Computed values

## the gas-phase reaction SnCl3(OiPr) → SnCl3(OH) + propene
transition-state theory on PBE0-D3(BJ) results
remark: not checked against measurements
log10 of the high-pressure-limit rate constant in s⁻¹ at 200 °C: -10.8
log10 of the high-pressure-limit rate constant in s⁻¹ at 300 °C: -6.5
log10 of the high-pressure-limit rate constant in s⁻¹ at 400 °C: -3.4

## α-cristobalite SiO2(101) with 4.9 single silanols per nm², reaction O-SiH2(NHtBu)* + NH3 → O-SiH2(NH2)* + tBuNH2 (co-reactant's ligand exchange; following O-H* + SiH2(NHtBu)2 → O-SiH2(NHtBu)* + tBuNH2; the grafted Si is bonded to one O of the surface), 1.63 nm² cell
HSE06-D3(BJ)//r²SCAN+rVV10 results
remark: r2SCAN+rVV10 missed its lab check on barriers; a higher saddle may lie on the way; a lower path may exist
activation energy from the adsorbed state: 0.95 eV
ΔE‡ measured from the infinitely separated reactants: 0.27 eV
E$_{a}$,overall incl. desorption (largest energy increase from any state to a later one): 1.13 eV

## wurtzite AlN (space group P63mc), Ge on N's site, net spin 2 μB at charge +1 and 1 μB at charge 0
r2SCAN results
generalised configuration coordinate offset ΔQ between the +1 and 0 charge states: 1.70 amu^½ Å
largest single-atom relaxation between charge states +1 and 0: 0.21 Å

## reaction PtF6(g) + 5/2 SiH4(g) → PtSi(s) + 3/2 SiF4(g) + 5 H2(g)
optB88-vdW//rev-vdW-DF2 results
remark: this method missed its lab check, putting depositions too far uphill
electronic energy change of the reaction, ΔE: -17.66 eV
ΔG$_{rxn}$ (200 °C, each gas at 1 bar): -19.18 eV
ΔG$_{rxn}$ (300 °C, each gas at 1 bar): -19.47 eV
ΔG$_{rxn}$ (400 °C, each gas at 1 bar): -19.77 eV

## gas-phase ion-pair formation e⁻ + AlCl2(OPh) → AlCl(OPh)⁺ + Cl⁻ + e⁻
ωB97M-V//ωB97X-D3(BJ) results
remark: not checked against measurements
thermochemical threshold at 0 K: 8.83 eV

## amorphous Si3N4 with 4.3 NH2 and 4.3 NH per nm², reaction CoCp(CO)2 → CoC7H5O2* (in which the surface's Si-N bond parts; CoCp(CO)2 = dicarbonyl(cyclopentadienyl)cobalt), 1.16 nm² cell
HSE06-D3(BJ)//r²SCAN+rVV10 results
remark: r2SCAN+rVV10 missed its lab check on barriers; its edge-sharing tetrahedra may be unusually reactive; one patch of a glass that a learned potential made; the slab has a lower form
activation barrier from the adsorbed state: 1.60 eV
transition-state level, with the zero of energy at the separated reactants: 0.79 eV

## amorphous In-Ga-Zn oxide (In:Ga:Zn = 4:1:1), O atom (bonded to 4 In at 2.13 to 2.30 Å), defect-free, quenched sample 3
r²SCAN with semicore states results
remark: such values missed their lab check; a learned potential made the glass
¹⁷O quadrupolar coupling constant C_Q: -2.43 MHz

## reaction of the silicon oxynitride model cluster Si(OSiH$_{3}$)$_{3}$-NHSiH$_{3}$ with HF and H$_{3}$O⁺ in water to break the Si–N bond, 3 further explicit waters, etchant at 1 mol/L, its parts already together, associative path
LC-ωPBE-D3(BJ)/SMD//B3LYP-D4 results
remark: this method missed its lab check; the change with temperature is unreliable; ωB97M-V's Si-N barriers are far below those from measured etch rates
base-10 logarithm of the per-bond Eyring rate in s⁻¹ at 80 °C and a pre-associated etchant concentration of 1 mol L⁻¹: 5.8

## an isolated pair of neutral Sc and Se atoms, lowest electronic state found, the interaction energy over the bare nuclei's repulsion
scalar-relativistic r²SCAN results
remark: not checked against measurements
screening function Φ(R = 0.6 Å): 0.0410
screening function Φ(R = 0.7 Å): 0.0292
screening function Φ(R = 0.8 Å): 0.0214
screening function Φ(R = 0.9 Å): 0.0157
screening function Φ(R = 1 Å): 0.0112
screening function Φ(R = 1.1 Å): 0.00795

## Co substituting for Si at the coincidence interface of Si-terminated CoSi2(111) with two sheets of graphene, one antisite atom per 1.10 nm², matched at 3:7 surface cells, rotated by 10.9°, graphene strained by 0.1% and 0.1%
r²SCAN+rVV10 results
remark: the same calculation in r2SCAN missed its lab check; an idealized interface, with no sites tried inside the graphene
negative of the Rice–Wang embrittling potency for an antisite atom on the CoSi$_{2}$ fracture surface: -0.03 eV
change in W$_{sep}$ per unit area, antisite on the CoSi$_{2}$ side after fracture: 0.00 J/m^2

## 3C-SiC (space group F-43m), Cl on C's site, charge +3, no free-carrier scattering, 1e20 defects/cm³
HSE06 (partly with r²SCAN force constants) + T-matrix and Boltzmann transport results
remark: the same calculation in r2SCAN missed its lab check on dopants that give free carriers; the defect's scattering is probably a little low; may not be converged in the phonon mesh; from a small supercell, whose images affect the defect strongly
κ$_{ph}$ at room temperature for a 20 nm phonon-boundary scattering length: 29.2 W m⁻¹ K⁻¹
κ$_{ph}$ at room temperature for a 100 nm phonon-boundary scattering length: 62.7 W m⁻¹ K⁻¹
κ$_{ph}$ at room temperature for a 1000 nm phonon-boundary scattering length: 118 W m⁻¹ K⁻¹

## conversion of surface-bound cyclo[CCH(O)CH$_{2}$CH$_{2}$CCHCHCH] to cyclo[C(O)CCHCHCHCCH$_{2}$CH$_{2}$] by O adatoms, with OH* as co-product, on Rh(211)
optB88-vdW//rev-vdW-DF2 results
remark: not checked against measurements
reaction energy at infinite separation of the adsorbed species: -0.33 eV

## MeCHO adsorbed on Co(0001), with a full layer of H in fcc hollows, coverage 1.19 per nm², intact
rev-vdW-DF2 results
remark: not checked against measurements; at best metastable, as a reacted form is lower in r2SCAN+rVV10
ΔE$_{ads}$ (negative means binding): -0.25 eV

## reaction TiI4* + SiCl3* → TiI3* + SiCl3I* on Si-terminated TiSi(210) (axes b < c < a)
harmonic transition-state theory on rev-vdW-DF2 results
remark: this method missed its lab check on barriers; close to its periodic image, so may depend on the cell's size; a lower path, on which other bonds change too, may exist; a much lower path may exist
log10(k$_{f}$/s⁻¹) at 200 °C, per site at unit coverages: -13.6
log10(k$_{f}$/s⁻¹) at 300 °C, per site at unit coverages: -9.0
log10(k$_{f}$/s⁻¹) at 400 °C, per site at unit coverages: -5.7
log10 of the site-normalized backward rate constant in s⁻¹ at unit coverages, 300 °C: 4.7

## SiH$_{3}$SiH$_{2}$ on Si-terminated CoSi$_{2}$(111) with 16.1 preadsorbed Si atoms per nm², 1.12 nm² cell
optB88-vdW//rev-vdW-DF2 results
remark: the same calculation in rev-vdW-DF2 missed its lab check on clean surfaces; a bond is so stretched that an adsorbate may be little more than its pieces
adsorption energy difference from the bare surface (positive if weaker): 0.23 eV

## freestanding (100)-oriented film of θ-phase Al$_{2}$O$_{3}$ (C2/m, 6 cation layers thick), indexed on a 11.8 × 2.9 × 5.6 Å cell, 2×1 cell, with 5 H2O taken up on each face per 33 Å² cell
r²SCAN+rVV10 results
remark: not checked against measurements; some molecules are loosely bound and turn easily; sensitive to the arrangement of H
mean cation Bader charge Q$_{B}$ in cation layer 1 from the higher-vacuum-level side: 2.50 e
mean cation Bader charge Q$_{B}$ in cation layer 2 from the higher-vacuum-level side: 2.51 e
mean cation Bader charge Q$_{B}$ in cation layer 3 from the higher-vacuum-level side: 2.50 e
mean cation Bader charge Q$_{B}$ in cation layer 4 from the higher-vacuum-level side: 2.50 e
mean cation Bader charge Q$_{B}$ in cation layer 5 from the higher-vacuum-level side: 2.51 e
mean cation Bader charge Q$_{B}$ in cation layer 6 from the higher-vacuum-level side: 2.50 e

## wurtzite polymorph of ZnO, (0001) film at -2% biaxial strain
r²SCAN+rVV10 results
remark: not checked against measurements
electromechanical coupling factor kt²: 5.3 %

## amorphous gallium zinc oxide with an atomic Ga:Zn ratio of 1:2, O atom (bonded to 1 Ga and 3 Zn; to 1 Ga and 2 Zn without the defect; 3.31 Å from the defect) at an O vacancy holding two H (charge 0; as two H on metals; the missing O was bonded to 2 Ga and 1 Zn; nearest metals Ga at 1.8 Å, Zn at 2.0 Å, Zn at 2.5 Å, Zn at 2.6 Å and Zn at 3.5 Å)
HSE06 on r²SCAN geometries results
remark: such values missed their lab check; a learned potential made the glass; includes a lasting rearrangement of the glass
¹⁷O quadrupolar coupling constant C_Q: 4.38 MHz

## isolated slab with 8 metal-atom layers built from bulk ferroelectric Pca21 ZrO$_{2}$ in the (110) orientation, polar axis c, with 1 × (O replaced by 2 F) on each face per 37 Å² cell
r²SCAN+rVV10 results
remark: not checked against measurements
percentage change from bulk in the separation of cation layers 1 and 2 (labelled from the surface inwards, mean of upper and lower faces): -6.5 %
percentage change from bulk in the separation of cation layers 2 and 3 (labelled from the surface inwards, mean of upper and lower faces): 2.9 %
percentage change from bulk in the separation of cation layers 3 and 4 (labelled from the surface inwards, mean of upper and lower faces): -1.1 %
percentage change from bulk in the separation of cation layers 4 and 5 (labelled from the surface inwards, mean of upper and lower faces): 0.8 %

## Heusler Cu$_{2}$ScAl
RPBE + Boltzmann transport with electron-phonon scattering results
remark: the same calculation in r2SCAN missed its lab check on Hall coefficients for a constant mean free path
initial slope dρ_H/dB of the ordinary Hall resistivity at 295 K (negative if electron-like): 0.388 ×10⁻¹⁰ m³/C
lattice-scattering-limited Hall mobility at 295 K: 2.6 cm²/(V s)

## Si(100)-(2×1), with one Cl on each dimer atom, then modified (Cl replaced by F: 6.8 per nm²), recoil ejection of SiF from the surface, kick along the outward normal to the group SiF as a whole, which has 3 Si-Si bonds to the surface and whose Si lies 1.51 Å below the highest atom, 1.18 nm² cell at 0 K
r2SCAN results
mean length of its Si-Si bonds to the surface (before the kick): 2.37 Å
Si-F bond length within the group (before the kick): 1.61 Å
initial net Bader charge of the group: -0.03 e

## amorphous InGaZnO$_{4}$, Ga atom (neighbours O at 1.84, 1.84 and 1.85 Å; nearest metal Ga at 2.98 Å; 1.76 Å from the defect) with the most spin in its sphere at an O vacancy (charge +1; the missing O was bonded to 2 Ga and 1 Zn; nearest metals Ga at 1.8 Å, Ga at 1.8 Å, Zn at 2.4 Å, Ga at 3.9 Å and In at 3.9 Å)
HSE06 on r²SCAN geometries results
remark: a learned potential made the glass; this form is never the stable one in HSE06
N$_{s}$↑ − N$_{s}$↓ in the atom's PAW sphere: 0.046 electrons
n$_{p}$↑ − n$_{p}$↓ within the atomic PAW sphere: 0.079 electrons
d contribution to the atomic spin moment inside the PAW sphere: 0.013 electrons

## gas-phase reaction Zn(allyl)Cl → ZnCl + allyl
ωB97M(2)//PBE0-D3(BJ) results
remark: not checked against measurements
bond dissociation enthalpy (BDE) at 298 K: 248.2 kJ mol⁻¹

## amorphous gallium zinc oxide with an atomic Ga:Zn ratio of 5:1, O atom (neighbours Ga at 1.86 Å (which has 3 O), Ga at 1.88 Å (4 O), Zn at 1.97 Å (4 O); 2.98 Å from the defect) at an O vacancy (charge +1; the missing O was bonded to 2 Ga and 1 Zn; nearest metals Ga at 1.5 Å, Zn at 2.3 Å, Ga at 2.4 Å, Ga at 3.0 Å and Zn at 3.5 Å)
r2SCAN results
remark: a learned potential made the glass; this form is never the stable one in HSE06
N$_{s}$↑ − N$_{s}$↓ in the atom's PAW sphere: 0.006 electrons
n$_{p}$↑ − n$_{p}$↓ within the atomic PAW sphere: 0.039 electrons